crystal; symmetry; method; theoretical E_gap [eV]
Y₂O₂CN₂; P3̄m1, trigonal; hybrid DFT (HSE06); 5.20
CuGa3O5; P21/m; DFT (r2SCAN); 0.71